{"formula": "cubic Laves phase Zn2Zr", "xc": "MACE-MPA-0 (machine-learned potential)", "minimum optical phonon frequency ω_min at the Γ point (imaginary modes negative) [cm^-1]": 92.78}
{"formula": "In2N4ScY", "sg": "Pmmm", "xc": "PET-MAD-S 1.6 (machine-learned potential)", "cell volume per atom [Å³ per atom]": 12.8}